| Compound | Space group | System | Method | Remark | Result | experimental value |
|---|---|---|---|---|---|---|
| SiSn | I213 | (001) surface, 3.6 Å film, hydrogen-capped | DFT-HSE06 | - | CBM depth below vacuum 2.94 eV | - |
| Cu2ZnSnS4 | I-4 | Ag substituting for Sn, 1 in 4 | DFT-HSE06 | doubtful: it includes the strain energy of another functional's geometry | substitution energy E_sub 3.27 eV | - |
| ordered PtSSe0.6Te0.4 | P3m1 | iodine at the selenium position (I_Se) (site 1 of 3), 1 of 9 replaced | HSE06+D3(BJ) | doubtful: it relaxed to a cell whose proportions differ from the given one's by over 8% | DOS within ~0.4 eV of E_F 0.230 states/eV per atom | - |
| TiCoPtAl | I-4m2 | tantalum at the titanium position (Ta_Ti), 1 of 8 replaced | DFT-r2SCAN | - | lattice parameter along the a axis 3.936 Å; unit-cell parameter c 7.054 Å; mean distance between the dopant and its 12 nearest neighbours 2.702 Å; lattice volume change on a per-atom basis 0.728 % | - |
| Sc6RuIr4 | Immm | - | DFT-r2SCAN | - | cell volume per atom 17.8 Å³/atom | - |
| BaIn6AlGa | P4mm | - | DFT-PBEsol | - | cell volume per atom 25.7 Å³/atom | - |
| Ti5Ge3 | P6_3/mcm | manganese at the germanium position (Mn_Ge), 1 of 12 replaced | DFT-r2SCAN | - | lattice parameter along the a axis 7.524 Å; unit-cell parameter c 5.208 Å; mean distance between the dopant and its 11 nearest neighbours 2.672 Å; lattice volume change on a per-atom basis -0.525 % | - |
| LaPdAuAg | R3m | - | DFT-PBEsol | - | ΔE_f -0.53 eV/atom | - |
| SrY2Ni4Ga2 | C2/m | - | DFT-r2SCAN | - | minimum distance between any two atoms 2.385 Å | - |
| TaCrAlC | P-6m2 | - | DFT-r2SCAN | - | cell volume per atom 13.1 Å³/atom | - |
| GeS2 | I-42d | sodium at the germanium position (Na_Ge), 1 of 10 replaced | DFT-HSE06 | - | calculated width of the largest electronic gap close to E_F 1.637 eV; calculated E_gap (HOMO-LUMO) 1.637 eV; M_tot per cell 1 μ_B; maximum atom-resolved spin moment 0.335 μ_B | undoped GeS2 (amorphous, glass): optical gap = 3.2 eV (approximate) |
| PtAl4Si | P4/mmm | neutral Pt vacancy, 24-atom cell, from the pure elements | DFT-r2SCAN | - | defect formation energy 5.18 eV | - |
| ordered ZnS0.25Se0.75 | P3m1 | (11-20) surface plane, 3.9 Å thick | DFT-HSE06 | - | calculated band gap 3.85 eV | - |
| NbPdSi | Pnma | (010) surface plane, 3.7 Å thick | DFT-r2SCAN | - | ⟨d_NN⟩ 2.505 Å; vertical distance between the film's topmost and bottommost nuclei 2.706 Å; minimum distance between any two atoms 2.437 Å | - |
| ordered Ba0.5Ca0.5PtGa | P-3m1 | hafnium at the calcium position (Hf_Ca), 1 of 4 replaced | DFT-PBEsol | - | substitution energy E_sub -0.30 eV | - |
| MgPb4Se5 | C2/m | neutral Se-on-Pb antisite (site 1 of 2), 30-atom cell | DFT-HSE06 | - | calculated width of the largest electronic gap close to E_F 0.819 eV; calculated E_gap (HOMO-LUMO) 0.819 eV | - |